Computed values

Calculations on a surface Al atom (bonded to 3 O, and to C of the adsorbate; 0.5 Å above the adsorbate-free surface's top heavy atom; one of 2 alike) beside reacted GaMe3 (split into CH3Ga (on O) and 2 × CH3 (on Al)) on clean α-Al2O3(0001) surface (θ = 0.73 nm⁻²) with r2SCAN+rVV10 (remark: other products may be lower) yield a shortest Al-O bond distance of 1.73 Å, a largest bonded Al–O distance of 1.87 Å and an Al(surface)-C(adsorbate) bond distance of 1.96 Å.